## Ba8HfZrO12 (R-3, #148)
PW91 results
remark: doubtful: it includes the strain energy of another functional's geometry
energy of mixing from Ba4HfO6 and Ba4ZrO6 in the R-3c structure: -0.011 meV/atom